Q: What does HSE06 hybrid DFT give for AlScTe3 (space group Pmm2, no. 25) (2 + 2 superlattice)?
A: The mean electron effective mass is 1.98 electron masses.

Task: estimate the DFT-LDA result for Sn4SSe3 (space group Pm).
Answer: mean electron effective mass 0.20 electron masses

Task: estimate the GGA-PBEsol result for CuNaBrI (space group P3m1, no. 156).
Answer: mean electron effective mass 0.21 electron masses

Task: estimate the HSE06 hybrid DFT result for AuAgRb2C4 (space group P-4m2, no. 115) (2 + 2 superlattice).
Answer: mean electron effective mass 0.41 electron masses

Task: estimate the r2SCAN meta-GGA result for chalcopyrite MgSiAs2 (space group I-42d).
Answer: mean electron effective mass 0.35 electron masses

Q: What does r2SCAN meta-GGA give for Ru2P2SeS (space group P-1, no. 2) (4 + 4 superlattice)?
A: The mean electron effective mass is 1.25 electron masses.

Task: estimate the TASK result for ScAlN2 (space group Pmc21).
Answer: mean electron effective mass 0.67 electron masses

Q: What does r2SCAN meta-GGA give for GaAlAg2O4 (space group P-6m2, no. 187) (2 + 2 superlattice)?
A: The mean electron effective mass is 0.47 electron masses.

Q: What does r2SCAN meta-GGA give for MgPb2SnS4 (space group C2/m)?
A: The mean electron effective mass is 0.27 electron masses.

Task: estimate the GLLB-SC result for CaZnBiH (space group P3m1).
Answer: mean electron effective mass 0.05 electron masses

Q: What does r²SCAN+SOC give for Sn2Ir2SeS (space group Pc, no. 7) (2 + 2 superlattice)?
A: The mean electron effective mass is 1.64 electron masses.

Task: estimate the GGA-PBEsol result for PbCaBa (space group Pnma, no. 62) (remark: doubtful: the gap is so narrow that the bands may be inverted).
Answer: mean electron effective mass 0.12 electron masses

Task: estimate the DFT-LDA result for VBi2SbO8 (space group P2/c, no. 13) (2 + 2 superlattice).
Answer: mean electron effective mass 1.00 electron masses

Q: What does GGA-PBEsol give for Cu2La2Ba2Se3S3 (space group P-1, no. 2) (2 + 2 superlattice)?
A: The mean electron effective mass is 0.62 electron masses.

Q: What does AM05 give for ScLiS2 (space group P3m1, no. 156)?
A: The mean electron effective mass is 0.68 electron masses.

Q: What does GGA-PBEsol give for Al2AuAgS4 (space group P3m1, no. 156) (1 + 1 superlattice)?
A: The mean electron effective mass is 0.33 electron masses.

Q: What does HSE06 hybrid DFT give for CuLiSrO2 (space group Imma, no. 74) (1 + 1 superlattice) (remark: doubtful: two programs disagree under PBEsol)?
A: The mean electron effective mass is 0.91 electron masses.

Q: What does MGGAC give for MgHgCd2Se4 (space group I-4) (1 + 1 superlattice)?
A: The mean electron effective mass is 0.17 electron masses.

Q: What does GGA-PBEsol give for SrSe2Te (space group P-42_1m, no. 113) (remark: doubtful)?
A: The mean electron effective mass is 0.25 electron masses.

Task: estimate the GGA-PBEsol result for InScAg2S4 (space group I-4, no. 82) (1 + 1 superlattice).
Answer: mean electron effective mass 0.35 electron masses

Task: estimate the HSE06 hybrid DFT result for InAl2PSb2 (space group Imm2) (remark: doubtful).
Answer: mean electron effective mass 0.21 electron masses

Task: estimate the GLLB-SC result for MgGeSbAs (space group I2_12_12_1, no. 24) (1 + 1 superlattice).
Answer: mean electron effective mass 0.09 electron masses

Q: What does mBJ give for InKO2 (space group P6_3/mmc, no. 194)?
A: The mean electron effective mass is 0.44 electron masses.

Task: estimate the TPSS result for Al2SeSBr2 (space group Pm, no. 6).
Answer: mean electron effective mass 0.34 electron masses

Task: estimate the GGA-PBEsol result for TiKO3 (space group C2/m, no. 12).
Answer: mean electron effective mass 1.20 electron masses